tetragonal ReCoIn [I4mm, #107] by DFT-PBEsol → mass per unit volume 13.60 g/cc, mean nearest-neighbour distance 2.569 Å, length of lattice vector a 2.801 Å, c 11.20 Å, ⟨d⟩ from the Re site to its 4 NNs 2.466 Å
tetragonal ZrSiSe [P4/nmm, #129] by PET-OMAD-S (machine-learned potential) (remark: without LO-TO splitting) → highest-frequency Γ mode without LO–TO splitting 318 cm⁻¹
monoclinic BaSrLaTaO₆ [Cm, #8] by G0W0+BSE (remark: doubtful) → exciton binding energy (lowest direct state) 0.861 eV, excitation energy of the lowest-lying bright excitonic state 4.854 eV, photon energy at which the absorption coefficient reaches 10 μm⁻¹ 4.789 eV, optical reflectivity at a wavelength of 589 nm 12.51 %, n(589 nm) 2.094
BaSrSbI [R3m] by hybrid DFT (HSE06) → calculated band gap E_g 1.7 eV
monoclinic ordered Y₂S₀.₅Te₂.₅ [C2/m, #12] by r2SCAN-L (remark: doubtful: it includes the strain energy of another functional's geometry) → heat of formation -1.6 eV atom⁻¹
orthorhombic C₄H₆I₂N₂Zn [Cmcm, #63] by rVV10 (remark: doubtful) → hole effective mass (harmonic mean over directions) 1.139 m_0
rhombohedral V₃Mo₃Sn₂ [R3̄, #148] by HSE12 → calculated band gap E_g 0.0 eV
tetragonal MoCo₂Pt [I4/mmm, #139], external pressure of 5 GPa by WC → density of states within about 0.4 eV of the Fermi energy 1.162 states/eV per atom, maximum local spin moment 0.933 μ_B
cubic Co₂Sn₃Pb [Pn3̄m, #224] by PET-OMat-S (machine-learned potential) → incompressibility 78 GPa
WO3 [Pm-3m], +3% shear strain between [110] and [001] by PET-OMat-S (machine-learned potential) → strain energy 3.139 meV per atom, tangential stress 2.054 GPa
Ga2AlN3 [P3m1], +1% biaxial strain in the (0001) plane by DFT-PBEsol → strain energy 2.649 meV per atom, average in-plane normal stress (+ tensile, − compressive) 4.188 GPa
rhombohedral ordered In₀.₈Ga₀.₂Sb [R3̄m, #166] by PET-MAD-S 1.6 (machine-learned potential) → incompressibility 52 GPa
tetragonal ordered Ga₀.₆Al₀.₄As [I4̄m2, #119], +3% uniaxial deformation along [100] by GW (G₀W₀@PBE) (remark: doubtful: the k-mesh, or the interpolation on it, may be too coarse) → calculated lowest direct bandgap 1.532 eV; vs observed: Ga0.6Al0.4As (alloy, F-43m): band gap = 1.92 eV (film, 296 K, band-edge photoluminescence peak energy, composition by AES)
trigonal Zn₇BeSe₇Te [P3m1, #156] by OFR2 → calculated lowest direct bandgap 0.660 eV
tetragonal K₂CdSiTe₄ [I4̄2m, #121], biaxially strained by +3% in the (110) plane by DFT-PBEsol → calculated lowest direct bandgap 1.027 eV
monoclinic Mg₂Nb₂O₇ [C2/m, #12] by hybrid DFT (HSE06) → heat of formation -2.9 eV atom⁻¹